| Crystal | Symmetry | Case | Functional | Remark | Result |
|---|---|---|---|---|---|
| 4H-SiC | - | Re-for-Si substitution, 4H polytype, charge +2, spin 1/2, on the quasi-cubic site of Si, about C1 symmetry, nucleus: C with 3 Si at 1.92 to 1.94 Å and 1 Re at 1.94 Å, 1.94 Å from the atom with the most spin | PBEsol on HSE06 geometries | - | A<sub>iso</sub>(¹³C) -9.55 MHz; dipolar ¹³C hyperfine coupling constant T (A∥ = a<sub>iso</sub> + 2T) 3.47 MHz; integrated spin magnetization in the atom's Voronoi volume 0.038 electrons |
| C | Fd-3m | Mg on C's site next to interstitial H, charge +1, spin 1, about C3v symmetry, nucleus: C with 3 C at 1.47 to 1.53 Å and 1 Mg at 1.83 Å, with the most spin, mean of 3 alike | r²SCAN on HSE06 geometries | in a test radical the isotropic part was over 25% off the all-electron value | A<sub>iso</sub>(¹³C) 34.4 MHz; dipolar ¹³C hyperfine coupling constant T (A∥ = a<sub>iso</sub> + 2T) 24.3 MHz |